Q: What does r²SCAN+rVV10 give for cleavage along the (10-10) plane of tin disulfide (P-3m1, trigonal) (1T polytype, cleaved between atomic planes 1.06 Å apart, S-terminated on both sides) (remark: on a k-mesh that may miss the band edges)?
A: The calculated bandgap at a rigid opening displacement of 1.05 Å is 1.20 eV, the calculated bandgap at a rigid opening displacement of 1.4 Å is 1.10 eV, the calculated bandgap at a rigid opening displacement of 1.9 Å is 1.06 eV, the calculated bandgap at a rigid opening displacement of 2.6 Å is 1.07 eV and the calculated bandgap at a rigid opening displacement of 3.6 Å is 1.11 eV.